Formula, Symmetry, Theory, Net magnetic moment [μB per atom]
TiVMn2B2, Fmm2, revTPSS, 0.2